First-principles data

1. LaScAlGaO6 (No. 146): r2SCAN energy of mixing from LaAl2GaO6 and LaSc2GaO6 in the R3 structure -41.52 meV/atom